{"compound": "orthorhombic IrLuSi", "space_group": "Pnma", "system": "DFT-r2SCAN optimised structure, b_0 < a_0 < c_0", "method": "r²SCAN + SOC", "Sharvin conductance per unit area through the (111) plane [×10¹⁵ S/m²]": 0.231}
{"compound": "hexagonal Ru (ruthenium)", "space_group": "P6_3/mmc", "system": "substitutional Re impurity (ReRu)", "method": "r²SCAN + defect scattering theory", "Δρ_0,avg/c in the dilute limit [μΩ cm per at.%]": 0.683, "residual resistivity increase per at.% of defects along [100], dilute limit [μΩ cm per at.%]": 0.732, "c-axis residual resistivity per atomic percent in the dilute limit [μΩ cm per at.%]": 0.585}
{"compound": "Mo3Si", "space_group": "Pm-3n", "system": "randomly placed Si atoms on Mo sites, 3.1 per 100 lattice sites, or 4% of the Mo sites", "method": "GGA-PBEsol", "DOS at E_F [states/(eV atom)]": 0.50}
{"compound": "clean Cu(111) surface versus an a-HfO2 surface with 6.7 OH groups per nm²", "system": "initial uptake of HfCl4 after the inhibitor trimethoxy(phenyl)silane (100 Pa; a full layer wherever it stays), precursor partial pressure 10 Pa", "method": "transition-state theory on rev-vdW-DF2//r²SCAN+rVV10 (no better than guessing on published processes)", "remark": "this method missed its lab check on sticking probabilities; first steps on ideal surfaces, not a film's selectivity; one patch of a glass that a learned potential made; the limits are for a further step that takes 1 s or no time; this approach missed its lab check on selectivity; uptake on HfO2 is rough", "lower bound on log10 of the ratio of uptake rates, Cu(111) to HfO2, at 150 °C": 4.7, "lower bound on log10 of the ratio of uptake rates, Cu(111) to HfO2, at 250 °C": 1.8, "lower bound on log10 of the ratio of uptake rates, Cu(111) to HfO2, at 350 °C": -0.1, "upper limit of log10(R_Cu(111)/R_HfO2) for uptake at 150 °C": 13.5, "upper limit of log10(R_Cu(111)/R_HfO2) for uptake at 250 °C": 12.0, "upper limit of log10(R_Cu(111)/R_HfO2) for uptake at 350 °C": 10.9}
{"compound": "clean Si(001)-2×1", "system": "band of the rock of PH2 bonded to Si (one mode per cell) at the reacting site after the step PH3(g) → PH2* + H* (at the two atoms of one dimer (bare Si and bare Si)), 2.4 nm² cell", "method": "rev-vdW-DF2", "remark": "the product may have lower forms", "harmonic frequency ω [cm-1]": 673}
{"compound": "benzaldehyde adsorbed on dried amorphous SiO2, with strained, exposed Si and 1.4 free OH per nm²", "system": "molecular adsorption, coverage 0.69 nm⁻²", "method": "r²SCAN+rVV10 in VASP", "remark": "this method missed its lab check; one small patch, and a learned potential made the glass; the surface is metastable, as it has a lower form; at best metastable, as a reacted form is lower in r2SCAN+rVV10", "adsorbate binding energy E_b (more negative = stronger binding) [eV]": -1.51}
{"compound": "the gas-phase oxidative addition Ru(CH3)Cp(CO) + HCl → RuH(CH3)CpCl(CO)", "method": "ωB97X-D3(BJ)", "remark": "a species has a lower, rearranged form", "change in entropy from reactants to products at 298 K and 1 bar [J/(mol K)]": -161.5, "zero-point energy correction to the reaction enthalpy [kJ mol⁻¹]": 16.1}
{"compound": "orthorhombic HfSi (hafnium monosilicide)", "space_group": "Pnma", "system": "native Si interstitial (Si(i))", "method": "PBEsol + transition-state theory with r²SCAN vibrations", "remark": "the same calculation in r2SCAN missed its lab check on diffusion in compounds", "log10(D_defect,a / cm² s⁻¹) at 300 °C": -11.5}
{"compound": "As in place of one Mo atom 5.0 Å below the Si-terminated tetragonal MoSi2(112) surface", "method": "r²SCAN+rVV10 on rescaled rev-vdW-DF2 geometries", "remark": "the same calculation in rev-vdW-DF2 missed its lab check on pure metals", "E_form(As_Mo) with respect to AsH3(g) − 3/2 H2(g) and solid Mo [eV]": 4.89}
{"compound": "interstitial Ag in amorphous As2Se3", "system": "charge state q = 0, arithmetic mean over cells", "method": "HSE06 on r²SCAN geometries", "remark": "not checked against measurements; a learned potential made the glass; charge or spin leaves the guest in some cells; the guest binds to a flaw of the glass in some cells", "energy barrier to migrate 10 Å from the most stable site [eV]": 0.64}
{"compound": "one vanadium atom on free-standing monolayer 1H-WS2 with one tungsten vacancy", "system": "at the saddle point for penetration through the sheet", "method": "r²SCAN+rVV10", "atom–sheet distance, measured from the sheet's mid-plane [Å]": 1.92, "net Bader charge of V [e]": 1.33, "V magnetic moment (Hirshfeld) [μB]": 2.19, "total magnetisation [μB]": 1, "d_min(V–S) [Å]": 2.21, "energy penalty for distorting the sheet [eV]": 0.72}
{"compound": "unsupported 6-cation-layer (001) slab cleaved from ferroelectric o-HfO2 (Pca21)", "system": "polarization along c, 1 OH⁻ adsorbed on the positive surface and 1 H⁺ on the negative surface per 26 Å² cell", "method": "r²SCAN+rVV10", "remark": "not checked against measurements", "layer-averaged bond length for cation layer 1 (layer 1 at the positive polar face) [Å]": 2.078, "layer-averaged bond length for cation layer 2 (layer 1 at the positive polar face) [Å]": 2.133, "layer-averaged bond length for cation layer 3 (layer 1 at the positive polar face) [Å]": 2.132, "layer-averaged bond length for cation layer 4 (layer 1 at the positive polar face) [Å]": 2.132, "layer-averaged bond length for cation layer 5 (layer 1 at the positive polar face) [Å]": 2.132, "layer-averaged bond length for cation layer 6 (layer 1 at the positive polar face) [Å]": 2.095}
{"compound": "amorphous InGaZnO4 (a-InGaZnO4)", "system": "O atom (bonded to 1 Ga and 2 Zn; 2.90 Å from the defect) at an O vacancy holding one H (charge +1; as H on metal; the missing O was bonded to 1 In and 3 Zn; nearest metals Zn at 1.8 Å, Zn at 2.0 Å, In at 2.2 Å, Zn at 2.6 Å and Ga at 3.3 Å)", "method": "HSE06 on r²SCAN geometries", "remark": "such values missed their lab check; a learned potential made the glass", "¹⁷O quadrupole coupling constant (C_Q) [MHz]": 5.78}
{"compound": "Ge", "space_group": "Fd-3m", "system": "interstitial Cr at the extrinsic stacking fault on (111), charge +1", "method": "r²SCAN (VASP)", "remark": "not checked against measurements", "ΔE_seg (most stable site in or adjacent to the fault, < 0 if bound) [eV]": -0.074}
{"compound": "gas-phase dissociative electron attachment e⁻ + MoCl4(NEt2) → MoCl3(NEt2) + Cl⁻", "method": "B2GP-PLYP-D3(BJ)//ωB97X-D3(BJ)", "remark": "not checked against measurements", "thermochemical reaction threshold ΔE(0 K) [eV]": -1.01}
{"compound": "cubic Ga2Ni6Y3", "space_group": "Im-3m", "system": "r2SCAN-optimized geometry", "method": "LAK", "⟨v_F⟩ [×10⁵ m/s]": 2.43}
{"compound": "silver at the [1-10] tilt Σ11 (332) symmetric coincidence-site-lattice grain boundary in FCC Cu", "system": "solute coverage of one atom per 1.20 nm²", "method": "GGA-PBEsol", "remark": "only its sign in r2SCAN was checked against measurements", "Δ(2γ_int) per solute atom in the Rice-Wang model, solute at its most stable site on either fracture surface (negative = embrittling) [eV]": -0.24}
{"compound": "amorphous indium gallium oxide with an atomic In:Ga ratio of 1:1", "system": "Ga atom (bonded to 4 O; to 5 O without the defect; 2.43 Å from the defect) at interstitial H (charge -1; as a hydroxyl; nearest metals Ga at 2.4 Å, In at 2.6 Å, In at 2.7 Å, Ga at 2.8 Å and Ga at 2.9 Å)", "method": "HSE06 on r²SCAN geometries", "remark": "such values missed their lab check; a learned potential made the glass; the structure isn't a minimum in HSE06; metals trap two of the electrons, and in HSE06 such forms are almost never as stable as charge +1; includes a lasting rearrangement of the glass", "C_Q(⁷¹Ga) [MHz]": -10.9}
{"compound": "amorphous indium gallium zinc oxide with an atomic ratio of In:Ga:Zn = 2:3:1", "system": "Ga atom (bonded to 6 O; 3.35 Å from the defect) at interstitial H (charge -1; as H on metal; nearest metals In at 1.8 Å, In at 2.1 Å, Ga at 2.9 Å, In at 3.0 Å and Ga at 3.4 Å)", "method": "r²SCAN", "remark": "such values missed their lab check; a learned potential made the glass; usually not the lowest form at this charge", "C_Q(⁷¹Ga) [MHz]": 9.3, "electric-field-gradient (EFG) asymmetry η": 0.64}
{"compound": "W/Pt(111) (single adatom)", "method": "r²SCAN+rVV10", "remark": "the program warned about an electronic state", "nearest Pt neighbor distance at the minimum-energy binding site [Å]": 2.32, "adatom height at the lowest-energy site, relative to the outermost atom of the clean surface [Å]": 1.55, "Bader charge in the most favourable adsorption site [e]": 1.11, "abs(μ_spin) on the adatom (Hirshfeld, lowest site) [μB]": 0.00, "relative energy of the hcp site with respect to the fcc site [eV]": 0.183}
{"compound": "klockmannite CuSe", "space_group": "P63/mmc", "system": "r2SCAN structure", "method": "LAK", "Sharvin conductance per unit area through the (0001) plane [×10¹⁵ S/m²]": 0.138, "Sharvin conductance per unit area through the (10-10) plane [×10¹⁵ S/m²]": 0.371, "Sharvin conductance per unit area through the (11-20) plane [×10¹⁵ S/m²]": 0.376, "Sharvin conductance per unit area through the (10-11) plane [×10¹⁵ S/m²]": 0.365}
{"compound": "gaseous MoOBr4", "system": "name: tetrabromooxomolybdenum", "method": "binary-encounter-Bethe (BEB) theory on Hartree-Fock orbitals with an ωB97M-V threshold", "remark": "not checked against measurements; Hartree-Fock's electronic state may differ from DFT's", "k_ion (Maxwellian electrons, k_BT = 2 eV) [m³/s]": 4.5e-16, "k_ion (Maxwellian electrons, k_BT = 3 eV) [m³/s]": 4.1e-15, "k_ion (Maxwellian electrons, k_BT = 5 eV) [m³/s]": 2.8e-14, "k_ion (Maxwellian electrons, k_BT = 10 eV) [m³/s]": 1.4e-13}
{"compound": "reaction MoO2Cl2* + Si* → MoO2Cl* + SiCl* on Si-terminated Mo5Si3(110)", "method": "harmonic transition-state theory on RPBE//rev-vdW-DF2", "remark": "a lower minimum lies just before the saddle", "log10 of the forward rate coefficient in s⁻¹ per surface site at 200 °C, for unit coverages of the reactants": 12.8, "log10 of the forward rate coefficient in s⁻¹ per surface site at 300 °C, for unit coverages of the reactants": 13.0, "log10 of the forward rate coefficient in s⁻¹ per surface site at 400 °C, for unit coverages of the reactants": 13.1}
{"compound": "cobalt–rubidium neutral-atom pair in isolation", "system": "lowest-lying state found, central collision (b = 0), energy in the centre-of-mass frame", "method": "scalar-relativistic MP2", "remark": "not checked against measurements", "closest-approach distance at 100 eV [Å]": 1.005, "closest-approach distance at 300 eV [Å]": 0.799, "closest-approach distance at 1000 eV [Å]": 0.582, "closest-approach distance at 3000 eV [Å]": 0.4039}